First-principles data

Task: estimate the DFT-PBE result for CoCu3 (Pm-3m).
Answer: lowest optical phonon at the zone centre (negative if imaginary) 165.6 cm⁻¹

Task: estimate the MACE-MPA-0 (machine-learned potential) result for CdLi2SiS4 (I-4).
Answer: lowest optical phonon at the zone centre (negative if imaginary) 86.41 cm⁻¹

Task: estimate the SevenNet-l3i5 (machine-learned potential) result for the rubidium silver bromide RbAgBr2 (P-3m1).
Answer: lowest optical phonon at the zone centre (negative if imaginary) 25.66 cm⁻¹

Task: estimate the rVV10 result for TiSSe (P3m1) (on the lattice of HfSSe).
Answer: lowest optical phonon at the zone centre (negative if imaginary) -31.97 cm⁻¹

Q: What does MACE-MPA-0 (machine-learned potential) give for the nickel silver tin antimonide NiAg11Sn3Sb (Pm)?
A: The lowest optical phonon at the zone centre (negative if imaginary) is 33.09 cm⁻¹.

Task: estimate the PET-OMat-S (machine-learned potential) result for GaIn2NSb2 (Imm2) (remark: doubtful: it relaxed to a cell whose proportions differ from the given one's by over 8%).
Answer: lowest optical phonon at the zone centre (negative if imaginary) 45.14 cm⁻¹

Q: What does DFT-PBEsol give for ordered Si0.75Ge0.25 (P-4m2)?
A: The lowest optical phonon at the zone centre (negative if imaginary) is 116.4 cm⁻¹.

Task: estimate the PET-OMAD-S (machine-learned potential) result for intermetallic MgLiSn (F-43m).
Answer: lowest optical phonon at the zone centre (negative if imaginary) 156.3 cm⁻¹

Task: estimate the DFT-r2SCAN result for La2BiF2Cl (P4mm).
Answer: lowest optical phonon at the zone centre (negative if imaginary) 53.34 cm⁻¹

Q: What does PET-OMat-S (machine-learned potential) give for intermetallic IrNi3Sn4 (R3m)?
A: The lowest optical phonon at the zone centre (negative if imaginary) is -77.67 cm⁻¹.

Q: What does DFT-PBE give for BAl5N6 (R32)?
A: The lowest optical phonon at the zone centre (negative if imaginary) is -277.1 cm⁻¹, the mean electronic relative permittivity is 4.905, the long-wavelength refractive index (mean over directions) is 2.215 and the birefringence (extraordinary less ordinary index) is 0.123.

Task: estimate the MACE-MPA-0 (machine-learned potential) result for ordered Ta0.25Nb0.75P (Pmmm).
Answer: lowest optical phonon at the zone centre (negative if imaginary) -118.3 cm⁻¹

Q: What does DFT-r2SCAN give for ordered MgSe0.5Te0.5 (Pmn2_1)?
A: The lowest optical phonon at the zone centre (negative if imaginary) is 44.91 cm⁻¹.

Task: estimate the DFT-PBEsol result for A7 antimony (-2% biaxial strain in the (0001) plane).
Answer: lowest optical phonon at the zone centre (negative if imaginary) 104.0 cm⁻¹

Q: What does Stillinger-Weber (force field) give for CdZnSeTe (Pmm2) (-1.6% biaxial strain in the (100) plane)?
A: The lowest optical phonon at the zone centre (negative if imaginary) is 96.11 cm⁻¹.

Task: estimate the DFT-PBEsol result for Zn4As2S (P3m1).
Answer: lowest optical phonon at the zone centre (negative if imaginary) -38.13 cm⁻¹